bixbyite In2O3 (space group Ia-3), Cd on In's site, charge 0, spin 1/2, on the In site with 6 O at a mean 2.19 Å, about C2 symmetry, nucleus: In with 6 O at 2.14 to 2.23 Å, 4.33 Å from the atom with the most spin, mean of 2 alike; DD-PBE0 on HSE06 geometries (remark: the sign means little, as η is near 1); NQCC of ¹¹⁵In 124 MHz